First-principles data

| Compound | Space group | System | Theory | Remark | Result |
|---|---|---|---|---|---|
| monoclinic HfO₂ | No. 14 | complex of a H interstitial defect and a N interstitial defect (Hᵢ–Nᵢ), net spin 1 μB at charge +3 and 0 μB at charge +2, in a metastable form at charge +2 | r2SCAN meta-GGA | the pair isn't bound at some charges; such energies were too low in their lab check | vertical emission energy for radiative electron capture at charge state +3 1.61 eV |
| β-Si₃N₄ | - | Os incorporated on the Si sublattice (Os_Si), net spin 2 μB at charge -4 and 1 μB at charge -5, in a metastable form at charge -4 | r2SCAN meta-GGA | one charge is never the lowest (negative U); an unsure charge correction; such energies were too low in their lab check | vertical emission energy for radiative electron capture at charge state -4 0.76 eV; vertical optical ionization energy, electron to the conduction band, initial charge state -5 2.12 eV; E_em^vert (h⁺ capture, initial q = -5) 2.87 eV; vertical absorption energy for exciting a valence band electron to the defect at charge -4 4.23 eV |
| 4H-SiC | - | native Si interstitial (Siᵢ), net spin 0 μB at charge +4 and 1 μB at charge +3, in a metastable form at charge +4 | HISS | one charge is never the lowest (negative U); an unsure charge correction; such values missed their lab check | vertical emission energy for radiative electron capture at charge state +4 3.01 eV; vertical absorption energy for exciting a valence band electron to the defect at charge +4 0.67 eV |
| alpha-quartz SiO₂ | - | Re incorporated on the Si sublattice (Re_Si), net spin 2 μB at charge +1 and 1 μB at charge 0 | r2SCAN meta-GGA | such energies were too low in their lab check | vertical emission energy for radiative electron capture at charge state +1 2.01 eV; vertical optical ionization energy, electron to the conduction band, initial charge state 0 4.82 eV; E_em^vert (h⁺ capture, initial q = 0) 1.79 eV; vertical absorption energy for exciting a valence band electron to the defect at charge +1 4.60 eV |
| GaN | - | Ti interstitial defect (Tiᵢ), net spin 0 μB at charge +4 and 1 μB at charge +3 | r2SCAN meta-GGA | such energies were too low in their lab check | vertical emission energy for radiative electron capture at charge state +4 1.29 eV; vertical absorption energy for exciting a valence band electron to the defect at charge +4 1.07 eV |
| monoclinic ZrO₂ | No. 14 | Ge incorporated on the Zr sublattice (Ge_Zr), net spin 1 μB at charge -1 and 0 μB at charge -2 | DD-r²SCAN | one charge is never the lowest (negative U); the host also self-traps holes; such values missed their lab check | E_em^vert (h⁺ capture, initial q = -2) 2.80 eV; vertical absorption energy for exciting a valence band electron to the defect at charge -1 5.15 eV |
| Si | - | complex of substitutional Sn and a H interstitial defect (Sn_Si–Hᵢ), net spin 1 μB at charge 0 and 0 μB at charge -1 | r2SCAN meta-GGA | one charge is never the lowest (negative U); such energies were too low in their lab check | vertical emission energy for radiative electron capture at charge state 0 0.31 eV; vertical optical ionization energy, electron to the conduction band, initial charge state -1 0.48 eV; E_em^vert (h⁺ capture, initial q = -1) 0.29 eV; vertical absorption energy for exciting a valence band electron to the defect at charge 0 0.47 eV |
| AlN | - | Ge incorporated on the N sublattice (Ge_N), net spin 3 μB at charge +2 and 2 μB at charge +1 | DD-r²SCAN | such values missed their lab check | vertical emission energy for radiative electron capture at charge state +2 3.62 eV; vertical optical ionization energy, electron to the conduction band, initial charge state +1 5.17 eV; E_em^vert (h⁺ capture, initial q = +1) 1.47 eV; vertical absorption energy for exciting a valence band electron to the defect at charge +2 3.03 eV |
| alpha-Al₂O₃ | - | Au interstitial defect (Auᵢ), net spin 0 μB at charge +5 and 1 μB at charge +4 | HSE06 hybrid DFT | the same atoms are lower as another defect; one charge is never the lowest (negative U); an unsure charge correction; such energies were too low in their lab check | vertical emission energy for radiative electron capture at charge state +5 6.34 eV; vertical absorption energy for exciting a valence band electron to the defect at charge +5 1.78 eV |